HSE06 on r2SCAN geometries predicts that an O atom (bonded to 2 In, 1 Ga and 1 Zn; 3.44 Å from the defect) at an O vacancy (charge 0; the missing O was bonded to 1 In, 1 Ga and 1 Zn; nearest metals Ga at 1.7 Å, In at 1.8 Å, Zn at 2.5 Å, Zn at 3.3 Å and Zn at 3.5 Å) in amorphous In-Ga-Zn oxide (In:Ga:Zn = 1:3:6) (remark: such values missed their lab check; a learned potential made the glass) has a ¹⁷O C_Q of 6.01 MHz.
PBEsol + transition-state theory with r2SCAN vibrations predicts that the Al atom adsorbed on Al/Cu-terminated CuAl(001) (C2/m phase) (ideal truncation of the bulk, most favorable termination, lattice angle β = 125°) (remark: the same calculation in r2SCAN missed its lab check on pure metals' adatoms) has a lg D_defect (D in cm²/s, 300 °C, ⊥ [0-10]) of -9.5, a log10 of the mass-transfer surface diffusivity δs·Ds in cm^3/s across [0-10] at 100 °C, stoichiometric composition of -26.8, a log10 of the mass-transfer surface diffusivity δs·Ds in cm^3/s across [0-10] at 300 °C, stoichiometric composition of -20.6 and a log10 of the mass-transfer surface diffusivity δs·Ds in cm^3/s across [0-10] at 400 °C, stoichiometric composition of -18.9.
transition-state theory on optB88-vdW//r2SCAN+rVV10 predicts that the reaction O-H* + HfCl4 → O-HfCl3* + HCl at a full inhibitor layer of bis(dimethylamino)dimethylsilane (bound by SiMe2(NMe2)2 + H* → SiC4H12N* + C2H7N; 2.0 per nm²) on β-phase Si3N4(0001) covered by 6.0 OH and 6.0 NH per nm² (1.50 nm² supercell, gas pressure 10 Pa) (remark: not checked against measurements; the slab has a lower form; with estimated vibrations) has a log10 of the net rate per site in s⁻¹ at 150 °C, ignoring competing reactions of -7.8, a log10 of the net rate per site in s⁻¹ at 250 °C, ignoring competing reactions of -6.5 and a log10 of the net rate per site in s⁻¹ at 350 °C, ignoring competing reactions of -5.7.
ωB97M-V//ωB97X-D3(BJ) gives the Cl⁻ + RuCl(CO)4⁺ ion-pair channel of gas-phase RuCl2(CO)4 under electron impact (remark: not checked against measurements) a thermochemical threshold at 0 K of 7.13 eV.